an N dangling bond (backed by three Ga) with added F near the interface of HfO2 on GaN(0001), 1.2 Å into the GaN from interface 2, the N face, (000-1), of GaN against HfO2 by DFT-r2SCAN (remark: one site in one model; a lower structure may be missing; the passivant doesn't stay bonded at the defect; the defect moves or rebonds away from this site; its depth differs with its charge; the same calculation in HSE06 missed its lab check) -> transition level above valence band of GaN (-1/-2) 0.74 eV
vacancy on the Ga site near the interface of SiO$_2$ and GaN (1$\bar{1}$00), depth 1.5 Å in GaN from interface 2, 4 N nearest neighbours by HISS (remark: one site in one model; a metastable level in HSE06; the defect moves or rebonds away from this site; the same calculation in HSE06 missed its lab check) -> transition level above valence band of GaN (+3/+2) 1.21 eV, transition level above valence band of GaN (+3/0) 0.94 eV, transition level above valence band of GaN (+2/+1) 1.07 eV